RPBE run on CeP12Ru4 (Im-3) finished: Ce spin magnetic moment ms = 0.00 μB